Calculated properties

Ru3DyB2 [P6/mmm], C atom occupying a B lattice site, 1 in 12 by DFT-PBEsol -> substitution energy 0.89 eV
Ba2PdSn6 [P-3m1], (10-10) surface, 5.9 Å film by DFT-r2SCAN -> surface energy 0.39 J/m²
cubic magnesium germanide, Cl atom occupying a Ge lattice site, 1 in 16 by DFT-r2SCAN -> substitution energy 0.81 eV
SbSeCl [C2/m], free-standing 2D crystal, 4 layers by r²SCAN+D3(BJ) -> electron affinity 4.86 eV
Ga4GeSb2Te (1 0 0) surface [I-42m], 12.1 Å film by DFT-PBEsol -> calculated band gap 0.40 eV
AlCu8, (100)-cut slab, about 8 Å thick ({110} on the underlying cubic axes) by SOGGA -> calculated band gap 0.00 eV
TaMo3C4 [Pm-3m] by DFT-PBEsol -> formation energy -0.11 eV per atom
BiAs2SbSe2Te4 [Pm] by LAK (remark: doubtful: it includes the strain energy of another functional's geometry) -> energy of mixing from Bi3SbSe2Te4 and As3SbSe2Te4 in the R3m structure 13.48 meV/atom